DFT results

Neutral Ge_{Si} in Sn3Ge7Si2 [C2, monoclinic] (36-atom cell, from the pure elements) was studied in HSE06 (remark: doubtful: it includes the strain energy of another functional's geometry), where its formation energy equals -0.1 eV.

Bi4Sb2S2Te7 [P1, triclinic] was studied in PET-OMat-S+D3(BJ) (machine-learned potential), where its Hill shear modulus equals 17.18 GPa, its aggregate Young's modulus Y (VRH) equals 44.62 GPa and its νH equals 0.298.